TiAl3-type VPt3(112) slab, VPt3-terminated, with VPt3 beneath | DFT-r2SCAN | local magnetic moment of the topmost V atoms 1.76 Bohr magnetons
Ba2Mn3As2O2(112) slab in I4/mmm, no. 139, terminated by a half layer of Mn, with Ba beneath | DFT-r2SCAN | local magnetic moment of the topmost Mn atoms 4.01 Bohr magnetons
TiFe4Sn(100) slab in F-43m, no. 216, terminated by a half layer of Sn, with 2 Fe beneath | DFT-r2SCAN | local magnetic moment of the topmost Fe atoms 2.96 Bohr magnetons | local magnetic moment of the topmost Ti atoms 1.20 Bohr magnetons
Mn3CrS6 in R-3, (11-26) surface, ending in 2 S over S | DFT-r2SCAN | local magnetic moment of the topmost Mn atoms 3.61 Bohr magnetons | local magnetic moment of the topmost Cr atoms 3.06 Bohr magnetons
γ-CuMoO4 in P-1, (01-1) surface, ending in 3 O over 3 Mo | DFT-r2SCAN | local magnetic moment of the topmost Cu atoms 0.62 Bohr magnetons
Cr3Al(100) slab in Pm-3n, no. 223, terminated by a half layer of Cr, with Cr2Al beneath | DFT-r2SCAN | local magnetic moment of the topmost Cr atoms 3.51 Bohr magnetons
GdAlO3(110) slab in Imma, no. 74, terminated by a half layer of GdO, with O beneath | DFT-r2SCAN | local magnetic moment of the topmost Gd atoms 6.79 Bohr magnetons
Cs2Mn(SO4)2·6H2O(010) slab in P21/c, no. 14, O-terminated, with OH beneath | r2SCAN+U | local magnetic moment of the topmost Mn atoms 4.29 Bohr magnetons
U3Si2C2(101) slab in I4/mmm, no. 139, terminated by a half layer of U, with U and C beneath | DFT-r2SCAN | local magnetic moment of the topmost U atoms 2.54 Bohr magnetons
FeI2 in C2/m, (11-1) surface, ending in I over Fe | r2SCAN+U+rVV10 | local magnetic moment of the topmost Fe atoms 3.60 Bohr magnetons
CrMnAs(100) slab in P4/nmm, no. 129, CrMnAs-terminated, with CrMnAs beneath | DFT-r2SCAN | local magnetic moment of the topmost Cr atoms 3.49 Bohr magnetons | local magnetic moment of the topmost Mn atoms 4.01 Bohr magnetons
C2H10F10N2Np2(110) slab in C2/c, no. 15, terminated by a half layer of F, with F beneath | r2SCAN+rVV10 | local magnetic moment of the topmost Np atoms 2.46 Bohr magnetons
LaFe2Si2(103) slab in I4/mmm, no. 139, Fe-terminated, with Si beneath | DFT-r2SCAN | local magnetic moment of the topmost Fe atoms 2.58 Bohr magnetons
ZnMnS2(11-20) slab in P3m1, no. 156, ZnMnS2-terminated, with ZnMnS2 beneath | DFT-r2SCAN | local magnetic moment of the topmost Mn atoms 4.09 Bohr magnetons
CuCrSnS4(110) slab in Imma, no. 74, terminated by a half layer of Cu, with S beneath | DFT-r2SCAN | local magnetic moment of the topmost Cr atoms 2.68 Bohr magnetons
VP4 in C2/c, (110) surface, ending in half a plane of P over P | DFT-r2SCAN | local magnetic moment of the topmost V atoms 1.34 Bohr magnetons